At the r²SCAN+SOC level, monoclinic TaPd3(001) surface in P2_1/m (9.0 Å film) shows a near-Fermi-level density of states (DOS, window half-width ≈ 0.2 eV) of 0.674 states/eV per atom.
According to DFT-PBEsol, Fe3Co2Ni3 in P3m1 has a bulk modulus B0 of 184 GPa.
According to r²SCAN+SOC, As substituting for Sn (8-fold site) in BaPtSn3 in I4mm (1 in 15) (remark: doubtful: it includes the strain energy of another functional's geometry) has a substitution energy of 0.06 eV.
According to DFT-PBEsol, a Te substitutional on I (site 2 of 4) in triclinic RaI4 in P-1 (1 in 24) has a net spin magnetisation per cell of 1 μB and a largest local magnetic moment (spin contribution) of 0.358 μB.
According to hybrid DFT (HSE06), the (100) surface of Ir3Zn in I4/mmm (9.6 Å film) has a near-Fermi-level density of states (DOS, window half-width ≈ 0.2 eV) of 0.710 states/eV per atom.
At the MACE-MPA-0 (machine-learned potential) level, a Zr substitutional on Sc in orthorhombic ScPtGa in Pnma (1 in 8) shows a substitution energy of 0.35 eV.
According to vdW-DF2, hexagonal Sr2Mg6Sn3 in P-62m has a near-Fermi-level density of states (DOS, window half-width ≈ 0.4 eV) of 0.326 states/eV per atom.
According to DFT (LDA), a neutral Cd-site vacancy (next to 1 S and 3 Se) in trigonal Cd2ZnS2Se in P3m1 (24-atom cell, from the pure elements) (remark: doubtful: it includes the strain energy of another functional's geometry) has a defect formation energy of 3.22 eV.
According to PET-OMat-S (machine-learned potential), the (11-20) surface of GaAl3PSb3 in R3m (6.4 Å film) has a surface energy of 0.52 J/m2.
At the DFT-PBEsol level, a (110) film of Fe5O8 (about 10 Å thick) shows a near-Fermi-level density of states (DOS, window half-width ≈ 0.2 eV) of 0.632 states/eV per atom, a spin polarisation in the vicinity of the Fermi level of -85.78 % and a largest local magnetic moment (spin contribution) of 3.558 μB.
At the DFT-PBEsol level, orthorhombic CoAg3Al4 in C222 shows a reflectance at 589 nm of 67.64 %, a 589 nm refractive index of 2.860, a k (589 nm) of 4.523 and a k (193 nm) of 1.830.
At the r²SCAN+rVV10 level, a neutral Si antisite on the Ge site (site 2 of 2) in orthorhombic Si4CGe3 in Pmm2 (32-atom cell, from the pure elements) shows a defect formation energy of -0.01 eV.
According to hybrid DFT (HSE06), a Mn substitutional on Ni in monoclinic YRh2NiB in P2/m (1 in 6) has a near-Fermi-level density of states (DOS, window half-width ≈ 0.4 eV) of 0.127 states/eV per atom, a spin polarisation in the vicinity of the Fermi level of -46.53 %, a net spin magnetisation per cell of 3.058 μB and a largest local magnetic moment (spin contribution) of 3.173 μB.
According to PET-OMat-S (machine-learned potential), tetragonal Cu8Si(100) surface in I4/mmm (15.0 Å film) has a surface energy of 1.60 J/m2.
According to DFT-PBEsol, monoclinic SrSnS2(010) surface in Cm (11.7 Å film) has a surface energy of 0.27 J/m2.
According to DFT (r2SCAN), the (110) surface of V5Mo4Rh in P4/mmm (6.4 Å film) has a surface energy of 2.88 J/m2.